Formula, Symmetry, Case, Method, Remark, Result
SrGaSi, I41md, "Ba substituting for Sr, 1 in 10", DFT (r2SCAN), -, lattice parameter a 4.416 Å; cell parameter along the c axis 14.71 Å; average distance from the impurity site to the 12 nearest atoms 3.395 Å; volume change per atom 1.338 %
Pd3In, P63/mmc, -, DFT (r2SCAN), -, lattice parameter a 5.691 Å; cell parameter along the c axis 4.567 Å
SrCuBi, P63/mmc, "(11-20) surface, 4.6 Å film", DFT (PBEsol), -, IP 3.80 eV
Sn₃PtS₃Se₅, "P3m1, trigonal", "substitutional Zr on the Pt site (ZrPt), on 1 of 4 sublattice sites", hybrid DFT (HSE06), doubtful: it includes the strain energy of another functional's geometry, substitution energy -2.92 eV
Ca₄BiTe₂Br, "I4/mmm, tetragonal", "substitutional P on the Bi site (PBi), on 1 of 5 sublattice sites", DFT (LDA), doubtful: it includes the strain energy of another functional's geometry, substitution energy -0.83 eV
TaRuGe (tantalum ruthenium germanide), "P6̄m2, hexagonal", "neutral Ta vacancy (VTa), simulation box of 36 atoms", DFT (r2SCAN), -, mean outward relaxation of the nearest neighbours around the defect -0.041 Å; maximum host-atom displacement 0.133 Å
Mo₂AsS₂, "P1̄, triclinic", "neutral As vacancy (VAs), 30-site supercell, all Δμ = 0 relative to the elemental phases", hybrid DFT (HSE06), doubtful: it includes the strain energy of another functional's geometry, formation enthalpy 1.83 eV
Cs₂WOBrCl₄, "I4mm, tetragonal", -, DFT (r2SCAN), -, formation energy per atom -1.79 eV atom⁻¹
NbSiSe, "P4/nmm, tetragonal", "free-standing 2D crystal, thickness 1 layer", DFT (LDA), -, electron work function 4.80 eV
RuCoCu₂Al₅ intermetallic, "Imm2, orthorhombic", "(010) surface, d_slab = 6.2 Å", DFT (r2SCAN), -, density of states within about 0.2 eV of the Fermi energy 0.572 states/eV per atom; spin polarization around the Fermi energy -12.18 %; largest atomic spin magnetic moment 1.575 μ_B
Co₃Pt₅ intermetallic, "P4/mmm, tetragonal", "(110) surface, d_slab = 5.7 Å", hybrid DFT (HSE06), -, calculated band-gap energy 0.00 eV
Pb4SSe2Te, P4/mmm, "(110) surface, 12.3 Å film", r2SCAN+rVV10, -, IP 4.41 eV
CrSCl, "Pmmn, orthorhombic", "free-standing 2D crystal, thickness 1 layer", r2SCAN+rVV10, -, magnetization M 1.00 Bohr magnetons per atom
Cd₅Zn₂Se₇ (cadmium zinc selenide), "R3m, rhombohedral", "substitutional Te on the Se site (TeSe) (site 3 of 7), on 1 of 21 sublattice sites", hybrid DFT (HSE06), -, lattice parameter a 7.386 Å; lattice constant b 4.265 Å; cell parameter along the c axis 24.62 Å; average distance from the impurity site to the 4 nearest atoms 2.720 Å; volume change per atom 0.994 %
cubic perovskite BaOsO₃, -, "neutral Ba vacancy (VBa), 35-site supercell, all Δμ = 0 relative to the elemental phases", MACE-MPA-0 (machine-learned potential), -, formation enthalpy 4.29 eV
Ag3Zn4Al4, P-1, "neutral H interstitial, 33-atom cell", optB88-vdW, -, density of states within about 0.4 eV of the Fermi energy 0.290 states/eV per atom